According to r²SCAN+D4+SOC, a neutral I-on-Te antisite (3-fold site) in beta-TeI (C2/m) (24-atom cell, I-rich) (remark: doubtful: it includes the strain energy of another functional's geometry) has a formation energy E_f of 0.35 eV. At the HSE06 level, a neutral Se-on-Pt antisite defect (Se_Pt) in PtTaSe2Te2 (P-3m1) (supercell size: 24 atoms, reference: pure elements) (remark: doubtful: it includes the strain energy of another functional's geometry) shows a formation energy E_f of 2.52 eV. At the BEEF-vdW level, a neutral Hf-on-Mo antisite defect (Hf_Mo) in MoHfGe (P31m) (supercell size: 27 atoms, reference: pure elements) (remark: doubtful: it includes the strain energy of another functional's geometry) shows a formation energy E_f of -0.02 eV. According to HSE06, a neutral P vacancy defect (v_P) in Co2YP2 (P-3m1) (supercell size: 30 atoms, reference: pure elements) (remark: doubtful: it includes the strain energy of another functional's geometry) has a formation energy E_f of 4.31 eV. According to r²SCAN-L, a neutral Cu vacancy defect (v_Cu) in Cu2Ca3O5 (Immm) (supercell size: 50 atoms, reference: pure elements) (remark: doubtful: it includes the strain energy of another functional's geometry) has a formation energy E_f of 1.17 eV. According to vdW-DF-C09, neutral interstitial Hg (Hg_i) in Hg19Rb5 (I4/m) (24-atom host supercell, Rb-rich regime) (remark: doubtful: it includes the strain energy of another functional's geometry) has a formation energy E_f of 0.46 eV. According to HSE06, a neutral Sc-on-Ir antisite defect (Sc_Ir) in Ir3Sc3Ge2Si (P31m) (supercell size: 27 atoms, reference: pure elements) (remark: doubtful: it includes the strain energy of another functional's geometry) has a formation energy E_f of 0.97 eV. At the r²SCAN+SOC level, a neutral Zn vacancy defect (v_Zn) (site 2 of 2) in Zn2Hg3Se5 (Cm) (supercell size: 30 atoms, reference: pure elements) (remark: doubtful: it includes the strain energy of another functional's geometry) shows a formation energy E_f of 3.04 eV. According to r²SCAN+D3(BJ), a neutral B vacancy (next to 4 P) in Al3B3P4As2 (P3m1) (48-atom cell, from the pure elements) (remark: doubtful) has a formation energy E_f of 2.34 eV. According to rVV10, a neutral Te vacancy defect (v_Te) (site 3 of 8) in PtZr2HfTe8 (P3m1) (supercell size: 36 atoms, reference: pure elements) has a formation energy E_f of 2.60 eV. At the HSE06 level, a neutral Mn-on-Rh antisite defect (Mn_Rh) (8-fold site) in Ga2CuRh2MnTi2 (P-4m2) (supercell size: 32 atoms, reference: pure elements) (remark: doubtful: it includes the strain energy of another functional's geometry) shows a formation energy E_f of 3.31 eV. According to PET-OMat-S (machine-learned potential), a neutral Co vacancy in NbIrCo4 (F-43m) (24-atom cell, from the pure elements) has a formation energy E_f of 1.18 eV.